Calculated properties

| formula | system | functional | remark | IP (surface near the dopants) [eV] | far-side ionization potential (IP) [eV] | depth of the conduction band minimum below the vacuum level of the face near the dopants [eV] | electron affinity (E<sub>vac</sub> − E<sub>C</sub>), far face [eV] | theoretical energy band gap (counting any surface states) [eV] |
|---|---|---|---|---|---|---|---|---|
| a free-standing (100) film of 6 cation layers cut from polar orthorhombic (Pca21) HfO2 | polar axis c, 1×2 cell, bare, doped with 2 Lu for Hf and 1 O vacancy per 51 Å² cell, dopants in the outermost cation layer | one-shot HSE06 on r2SCAN+rVV10 orbitals and geometries | not checked against measurements; the doped film is only metastable; the k-mesh can miss a band edge; 4f levels left out | 7.74 | 8.45 | 2.80 | 3.50 | 4.95 |